Computed values

AlRb<sub>3</sub>F<sub>6</sub> in C2/m, monoclinic by r2SCAN meta-GGA → crystallographic density D<sub>x</sub> 3.81 g/cm³, cohesive energy (E<sub>coh</sub>) 4.52 eV per atom